Relaxed structures from a DFT study of In at the Σ13 (510)[001] symmetric tilt grain boundary in fcc Cu

They can include metastable forms and reference structures, such as a clean host or a free molecule. Learned potentials proposed many of the starting structures, and made any amorphous part.

A slab (204 Cu and 1 In atoms), relaxed in r2SCAN with the first 36 atoms held:
205
Lattice="10.727 0 0 0 9.1162 0 0 0 36.42" pbc="T T F"
Cu 0.897 6.409 17.013
Cu 4.473 6.409 17.013
Cu 8.048 6.409 17.013
Cu 2.685 8.138 17.146
Cu 6.261 8.138 17.146
Cu 9.836 8.138 17.146
Cu 0.897 0.931 17.391
Cu 4.473 0.931 17.391
Cu 8.048 0.931 17.391
Cu 2.685 2.721 17.74
Cu 6.261 2.721 17.74
Cu 9.836 2.721 17.74
Cu 2.685 0.624 18.911
Cu 6.261 0.624 18.911
Cu 9.836 0.624 18.911
Cu 0.897 4.307 18.859
Cu 4.473 4.307 18.859
Cu 8.048 4.307 18.859
Cu 2.685 6.146 18.915
Cu 6.261 6.146 18.915
Cu 9.836 6.146 18.915
Cu 0.897 7.982 18.912
Cu 4.473 7.982 18.912
Cu 8.048 7.982 18.912
Cu 2.685 2.747 20.052
Cu 6.261 2.747 20.052
Cu 9.836 2.747 20.052
Cu 0.897 0.942 20.418
Cu 4.473 0.942 20.418
Cu 8.048 0.942 20.418
Cu 2.685 8.139 20.676
Cu 6.261 8.139 20.676
Cu 9.836 8.139 20.676
Cu 0.897 6.412 20.809
Cu 4.473 6.412 20.809
Cu 8.048 6.412 20.809
Cu 0.903 8.667 6.486
Cu 4.479 8.667 6.486
Cu 8.054 8.668 6.485
Cu 2.691 1.254 6.796
Cu 6.267 1.254 6.796
Cu 9.842 1.254 6.796
Cu 0.903 2.987 7.112
Cu 4.479 2.987 7.112
Cu 8.055 2.987 7.112
Cu 2.691 4.728 7.43
Cu 6.267 4.728 7.43
Cu 9.842 4.728 7.43
Cu 0.903 6.477 7.715
Cu 4.479 6.477 7.715
Cu 8.055 6.477 7.715
Cu 2.691 8.204 8.065
Cu 6.266 8.204 8.064
Cu 9.841 8.204 8.065
Cu 0.903 0.899 8.486
Cu 4.479 0.898 8.486
Cu 8.055 0.899 8.486
Cu 2.691 2.661 8.823
Cu 6.267 2.661 8.823
Cu 9.843 2.661 8.823
Cu 0.904 4.413 9.139
Cu 4.48 4.413 9.139
Cu 8.055 4.413 9.139
Cu 2.692 6.15 9.475
Cu 6.268 6.15 9.475
Cu 9.843 6.15 9.475
Cu 0.903 7.896 9.841
Cu 4.48 7.896 9.841
Cu 8.055 7.896 9.841
Cu 2.692 0.538 10.216
Cu 6.268 0.538 10.215
Cu 9.842 0.538 10.216
Cu 0.903 2.304 10.576
Cu 4.479 2.303 10.576
Cu 8.055 2.303 10.575
Cu 2.692 4.048 10.915
Cu 6.268 4.048 10.915
Cu 9.843 4.048 10.915
Cu 0.903 5.785 11.242
Cu 4.479 5.785 11.242
Cu 8.055 5.785 11.242
Cu 2.691 7.535 11.583
Cu 6.267 7.535 11.584
Cu 9.842 7.535 11.584
Cu 0.902 0.185 11.957
Cu 4.478 0.185 11.957
Cu 8.053 0.185 11.958
Cu 2.689 1.948 12.334
Cu 6.265 1.947 12.334
Cu 9.841 1.947 12.334
Cu 0.901 3.703 12.684
Cu 4.477 3.703 12.684
Cu 8.053 3.702 12.685
Cu 2.689 5.444 13.008
Cu 6.264 5.443 13.008
Cu 9.84 5.443 13.008
Cu 0.901 7.179 13.334
Cu 4.476 7.179 13.334
Cu 8.052 7.178 13.335
Cu 2.688 8.923 13.687
Cu 6.263 8.923 13.688
Cu 9.839 8.923 13.688
Cu 0.9 1.592 14.066
Cu 4.475 1.592 14.065
Cu 8.051 1.591 14.067
Cu 2.688 3.384 14.447
Cu 6.263 3.384 14.448
Cu 9.839 3.384 14.448
Cu 0.9 5.127 14.8
Cu 4.475 5.127 14.801
Cu 8.051 5.127 14.8
Cu 2.687 6.802 15.113
Cu 6.261 6.802 15.113
Cu 9.838 6.802 15.113
Cu 0.899 8.531 15.427
Cu 4.474 8.531 15.427
Cu 8.05 8.531 15.427
Cu 2.686 1.22 15.746
Cu 6.261 1.22 15.746
Cu 9.837 1.22 15.746
Cu 0.898 3.085 16.151
Cu 4.473 3.086 16.152
Cu 8.049 3.085 16.151
Cu 2.685 4.818 16.666
Cu 6.261 4.819 16.666
Cu 9.836 4.819 16.666
Cu 2.684 4.826 21.168
Cu 6.26 4.825 21.163
Cu 9.835 4.826 21.163
Cu 0.899 3.093 21.658
Cu 4.472 3.094 21.657
Cu 8.049 3.094 21.658
Cu 2.685 1.24 22.052
Cu 6.26 1.238 22.055
Cu 9.837 1.238 22.054
Cu 0.898 8.541 22.386
Cu 4.472 8.54 22.386
Cu 8.049 8.541 22.382
Cu 2.684 6.809 22.715
Cu 6.259 6.807 22.714
Cu 9.838 6.807 22.714
Cu 0.898 5.13 23.022
Cu 4.472 5.131 23.022
Cu 8.048 5.13 23.024
Cu 2.686 3.392 23.37
Cu 6.258 3.393 23.364
Cu 9.841 3.392 23.363
Cu 0.899 1.604 23.743
Cu 4.472 1.604 23.743
Cu 8.049 1.602 23.74
Cu 2.687 8.944 24.109
Cu 6.26 8.938 24.111
Cu 9.839 8.938 24.112
Cu 0.9 7.183 24.487
Cu 4.473 7.183 24.486
Cu 8.05 7.186 24.476
Cu 2.687 5.442 24.825
Cu 6.261 5.441 24.823
Cu 9.841 5.441 24.822
Cu 0.901 3.709 25.146
Cu 4.473 3.708 25.146
Cu 8.051 3.703 25.131
Cu 2.687 1.967 25.488
Cu 6.262 1.965 25.476
Cu 9.842 1.964 25.477
Cu 0.901 0.204 25.845
Cu 4.475 0.205 25.846
Cu 8.052 0.202 25.843
Cu 6.264 7.546 26.216
Cu 9.84 7.546 26.216
Cu 2.688 7.556 26.209
Cu 0.897 5.787 26.596
Cu 4.479 5.786 26.595
Cu 8.052 5.791 26.575
Cu 2.687 4.054 26.941
Cu 6.269 4.051 26.925
Cu 9.834 4.051 26.923
Cu 0.903 2.321 27.26
Cu 4.473 2.322 27.262
Cu 8.052 2.321 27.251
Cu 2.688 0.569 27.591
Cu 6.264 0.568 27.578
Cu 9.838 0.569 27.579
Cu 0.894 7.922 27.941
Cu 4.482 7.922 27.941
Cu 8.051 7.916 27.932
Cu 2.688 6.157 28.315
Cu 6.272 6.11 28.356
Cu 9.829 6.11 28.356
Cu 0.852 4.361 28.72
Cu 4.52 4.363 28.72
Cu 8.05 4.38 28.694
Cu 2.688 2.612 29.025
Cu 6.276 2.625 28.976
Cu 9.824 2.624 28.976
Cu 0.891 0.895 29.301
Cu 4.484 0.895 29.301
Cu 8.05 0.899 29.29
Cu 2.688 8.287 29.636
Cu 6.272 8.286 29.618
Cu 9.829 8.287 29.618
Cu 8.05 6.577 29.942
Cu 0.869 6.575 29.966
Cu 4.504 6.573 29.966
In 2.682 4.709 30.681

A slab (203 Cu and 1 In atoms), relaxed in r2SCAN with the first 36 atoms held:
204
Lattice="10.727 0 0 0 9.1162 0 0 0 36.42" pbc="T T F"
Cu 0.897 6.409 17.013
Cu 4.473 6.409 17.013
Cu 8.048 6.409 17.013
Cu 2.685 8.138 17.146
Cu 6.261 8.138 17.146
Cu 9.836 8.138 17.146
Cu 0.897 0.931 17.391
Cu 4.473 0.931 17.391
Cu 8.048 0.931 17.391
Cu 2.685 2.721 17.74
Cu 6.261 2.721 17.74
Cu 9.836 2.721 17.74
Cu 2.685 0.624 18.911
Cu 6.261 0.624 18.911
Cu 9.836 0.624 18.911
Cu 0.897 4.307 18.859
Cu 4.473 4.307 18.859
Cu 8.048 4.307 18.859
Cu 2.685 6.146 18.915
Cu 6.261 6.146 18.915
Cu 9.836 6.146 18.915
Cu 0.897 7.982 18.912
Cu 4.473 7.982 18.912
Cu 8.048 7.982 18.912
Cu 2.685 2.747 20.052
Cu 6.261 2.747 20.052
Cu 9.836 2.747 20.052
Cu 0.897 0.942 20.418
Cu 4.473 0.942 20.418
Cu 8.048 0.942 20.418
Cu 2.685 8.139 20.676
Cu 6.261 8.139 20.676
Cu 9.836 8.139 20.676
Cu 0.897 6.412 20.809
Cu 4.473 6.412 20.809
Cu 8.048 6.412 20.809
Cu 8.055 8.635 6.483
Cu 0.881 8.695 6.48
Cu 4.505 8.696 6.481
Cu 6.313 1.238 6.795
Cu 9.798 1.237 6.795
Cu 2.692 1.262 6.789
In 2.691 4.808 6.916
Cu 0.839 2.926 7.08
Cu 4.544 2.928 7.083
Cu 8.056 2.995 7.115
Cu 6.268 4.727 7.426
Cu 9.843 4.728 7.426
Cu 0.847 6.527 7.717
Cu 4.538 6.527 7.714
Cu 8.055 6.47 7.726
Cu 2.692 8.209 8.048
Cu 6.288 8.216 8.085
Cu 9.823 8.215 8.085
Cu 0.896 0.891 8.491
Cu 4.489 0.892 8.491
Cu 8.056 0.893 8.503
Cu 2.692 2.655 8.816
Cu 6.275 2.655 8.831
Cu 9.836 2.655 8.83
Cu 0.905 4.41 9.128
Cu 4.479 4.411 9.128
Cu 8.056 4.411 9.144
Cu 6.273 6.147 9.487
Cu 9.838 6.147 9.487
Cu 2.692 6.152 9.466
Cu 0.903 7.895 9.845
Cu 4.48 7.896 9.846
Cu 8.056 7.894 9.863
Cu 2.691 0.53 10.213
Cu 6.27 0.537 10.23
Cu 9.842 0.536 10.231
Cu 0.904 2.303 10.568
Cu 4.479 2.303 10.568
Cu 8.055 2.302 10.587
Cu 6.268 4.045 10.918
Cu 9.841 4.046 10.918
Cu 2.692 4.053 10.885
Cu 0.903 5.785 11.236
Cu 4.478 5.785 11.237
Cu 8.054 5.782 11.252
Cu 2.691 7.535 11.589
Cu 6.264 7.534 11.594
Cu 9.844 7.533 11.594
Cu 0.905 0.187 11.957
Cu 4.474 0.188 11.958
Cu 8.053 0.185 11.97
Cu 6.261 1.95 12.338
Cu 2.689 1.954 12.326
Cu 9.844 1.95 12.338
Cu 0.906 3.703 12.677
Cu 4.471 3.703 12.676
Cu 8.052 3.701 12.694
Cu 2.688 5.439 12.999
Cu 6.261 5.441 13.01
Cu 9.843 5.441 13.01
Cu 0.903 7.179 13.333
Cu 4.474 7.179 13.333
Cu 8.052 7.177 13.34
Cu 2.688 8.928 13.69
Cu 6.26 8.924 13.692
Cu 9.843 8.925 13.691
Cu 0.903 1.594 14.067
Cu 4.472 1.593 14.067
Cu 8.051 1.592 14.069
Cu 2.688 3.385 14.449
Cu 6.258 3.386 14.448
Cu 9.843 3.385 14.448
Cu 0.902 5.127 14.798
Cu 4.471 5.127 14.798
Cu 8.051 5.128 14.802
Cu 2.687 6.803 15.108
Cu 6.26 6.802 15.112
Cu 9.84 6.803 15.113
Cu 0.899 8.531 15.428
Cu 4.473 8.531 15.428
Cu 8.05 8.532 15.427
Cu 2.686 1.22 15.749
Cu 6.261 1.221 15.746
Cu 9.838 1.221 15.746
Cu 8.049 3.086 16.15
Cu 0.898 3.087 16.154
Cu 4.473 3.087 16.154
Cu 2.685 4.82 16.669
Cu 6.26 4.819 16.666
Cu 9.836 4.819 16.666
Cu 2.685 4.825 21.164
Cu 6.26 4.826 21.163
Cu 9.835 4.826 21.163
Cu 0.898 3.094 21.657
Cu 4.474 3.093 21.657
Cu 8.049 3.094 21.656
Cu 2.685 1.237 22.053
Cu 6.261 1.238 22.054
Cu 9.836 1.238 22.054
Cu 0.898 8.541 22.382
Cu 4.474 8.54 22.382
Cu 8.049 8.542 22.383
Cu 2.685 6.806 22.713
Cu 6.261 6.807 22.714
Cu 9.836 6.807 22.714
Cu 0.897 5.13 23.02
Cu 4.473 5.13 23.02
Cu 8.048 5.13 23.021
Cu 2.686 3.392 23.364
Cu 6.262 3.392 23.364
Cu 9.837 3.392 23.364
Cu 0.898 1.601 23.74
Cu 4.474 1.601 23.74
Cu 8.05 1.602 23.74
Cu 2.687 8.937 24.111
Cu 6.262 8.938 24.112
Cu 9.838 8.938 24.112
Cu 0.899 7.186 24.479
Cu 4.475 7.186 24.479
Cu 8.051 7.186 24.48
Cu 2.688 5.441 24.821
Cu 6.263 5.441 24.821
Cu 9.839 5.441 24.821
Cu 0.9 3.707 25.138
Cu 4.476 3.707 25.138
Cu 8.052 3.707 25.139
Cu 2.689 1.966 25.475
Cu 6.264 1.966 25.475
Cu 9.84 1.966 25.475
Cu 0.9 0.204 25.844
Cu 4.476 0.204 25.844
Cu 8.051 0.204 25.843
Cu 2.689 7.545 26.218
Cu 6.264 7.544 26.218
Cu 9.84 7.544 26.218
Cu 0.901 5.792 26.581
Cu 4.476 5.791 26.581
Cu 8.052 5.791 26.581
Cu 2.688 4.057 26.927
Cu 6.264 4.057 26.927
Cu 9.839 4.057 26.927
Cu 0.9 2.325 27.251
Cu 4.476 2.325 27.252
Cu 8.052 2.325 27.252
Cu 2.688 0.569 27.578
Cu 6.263 0.57 27.577
Cu 9.839 0.57 27.577
Cu 0.9 7.915 27.933
Cu 4.476 7.915 27.933
Cu 8.051 7.915 27.932
Cu 2.687 6.1 28.361
Cu 6.262 6.099 28.362
Cu 9.838 6.1 28.361
Cu 0.899 4.377 28.698
Cu 4.475 4.376 28.698
Cu 8.051 4.376 28.698
Cu 2.688 2.633 28.968
Cu 6.263 2.634 28.968
Cu 9.839 2.634 28.967
Cu 0.9 0.897 29.285
Cu 4.476 0.897 29.285
Cu 8.051 0.897 29.285
Cu 2.687 8.278 29.612
Cu 6.263 8.278 29.612
Cu 9.839 8.278 29.612
Cu 0.899 6.572 29.936
Cu 4.475 6.571 29.936
Cu 8.051 6.571 29.935
